Computed values

Ru2 Si1 W1, (110) slab, roughly 8 angstroms thick, using the ordered phase's crystallographic axes, outermost ruthenium atoms replaced by iron by PBEsol+DMFT → long-time d-shell moment in the paramagnet (maximum over sites) 1.062 Bohr magnetons, maximum equal-time d-shell moment 2.012 Bohr magnetons, m*/m_band 1.915
AgCuAsO4 (I-4) by PBEsol+DMFT → long-time d-shell moment in the paramagnet (maximum over sites) 0.888 Bohr magnetons, maximum equal-time d-shell moment 0.961 Bohr magnetons